First-principles data

the gas-phase ion-pair formation e⁻ + TiCl3(acac) → TiCl2(acac)⁺ + Cl⁻ + e⁻, acac: acetylacetonato
functional: B2GP-PLYP-D3(BJ)//ωB97X-D3(BJ)
remark: not checked against measurements
thermodynamic energy threshold E_thr at 0 K: 6.42 eV

gas-phase dissociative ionization e⁻ + Bi(NMe2)2 → Bi(NMe2) + NMe2⁺ + 2 e⁻
functional: CCSD(T)//ωB97X-D3(BJ)
remark: not checked against measurements; a ground state's spin is unsure; the ion is taken intact, though it has a lower isomer
thermodynamic energy threshold E_thr at 0 K: 10.39 eV

the gas-phase dissociative ionization e⁻ + NHEt → MeCH=NH + H⁺ + 2 e⁻, parent molecule: ethylaminyl radical
functional: PBE0-D3(BJ)//ωB97X-D3(BJ)
remark: not checked against measurements
thermodynamic energy threshold E_thr at 0 K: 14.85 eV

electron-induced fragmentation of gas-phase BN into B⁺, a neutral nitrogen atom and 2 outgoing electrons, parent molecule: boron mononitride
functional: ωB97M-V//ωB97X-D3(BJ)
remark: not checked against measurements
thermodynamic energy threshold E_thr at 0 K: 12.81 eV

reaction FeF(CO)2(g) + e⁻ → Fe(CO)2⁺(g) + F⁻(g) + e⁻
functional: CCSD(T)//ωB97X-D3(BJ)
remark: not checked against measurements; a ground state's spin is unsure; spin-contaminated
thermodynamic energy threshold E_thr at 0 K: 8.20 eV

gas-phase DI channel e⁻ + PHF2 → 2e⁻ + PHF⁺ + F
functional: PBE0-D3(BJ)//ωB97X-D3(BJ)
remark: not checked against measurements
thermodynamic energy threshold E_thr at 0 K: 14.55 eV

gas-phase dissociative ionization e⁻ + ZnMePh → ZnPh + CH3⁺ + 2 e⁻
functional: r2SCAN-D4//ωB97X-D3(BJ)
remark: not checked against measurements
thermodynamic energy threshold E_thr at 0 K: 13.08 eV

gas-phase dissociative ionization e⁻ + AsH2(OiPr) → AsH(OiPr) + H⁺ + 2 e⁻
functional: B2GP-PLYP-D3(BJ)//ωB97X-D3(BJ)
remark: not checked against measurements
thermodynamic energy threshold E_thr at 0 K: 16.42 eV

the gas-phase dissociative ionization e⁻ + HfCpMe → HfMe⁺ + Cp + 2 e⁻
functional: PBE0-D3(BJ)//ωB97X-D3(BJ)
remark: not checked against measurements
thermodynamic energy threshold E_thr at 0 K: 10.72 eV

the gas-phase dissociative ionization e⁻ + (CF3)2C=CH2 → CF3C(CF2)CH2⁺ + F + 2 e⁻, parent molecule: hexafluoroisobutene
functional: PBE0-D3(BJ)//ωB97X-D3(BJ)
thermodynamic energy threshold E_thr at 0 K: 12.83 eV

the gas-phase dissociative electron attachment e⁻ + MoHCl4 → MoCl4⁻ + H
functional: CCSD(T)//ωB97X-D3(BJ)
remark: not checked against measurements
thermodynamic energy threshold E_thr at 0 K: -1.49 eV

the gas-phase ion-pair formation e⁻ + SnCl2I → SnClI⁺ + Cl⁻ + e⁻
functional: PBE0-D3(BJ)//ωB97X-D3(BJ)
remark: not checked against measurements
thermodynamic energy threshold E_thr at 0 K: 7.66 eV

gas-phase DI channel e⁻ + AlCl2(NiPr2) → 2e⁻ + AlCl(NiPr2)⁺ + Cl
functional: PBE0-D3(BJ)//ωB97X-D3(BJ)
remark: not checked against measurements
thermodynamic energy threshold E_thr at 0 K: 11.19 eV

TeH⁺ + SH⁻ channel in the electron-impact ion-pair dissociation of gas-phase TeH(SH)
functional: CCSD(T)//ωB97X-D3(BJ)
remark: not checked against measurements
thermodynamic energy threshold E_thr at 0 K: 8.82 eV

BF(OH)⁺ + OH⁻ channel in the electron-impact ion-pair dissociation of gas-phase BF(OH)2
functional: ωB97M-V//ωB97X-D3(BJ)
remark: not checked against measurements
thermodynamic energy threshold E_thr at 0 K: 12.16 eV

gas-phase dissociative electron attachment e⁻ + IrCp(NH3) → Ir(NH3) + Cp⁻
functional: PBE0-D3(BJ)//ωB97X-D3(BJ)
remark: not checked against measurements
thermodynamic energy threshold E_thr at 0 K: 1.84 eV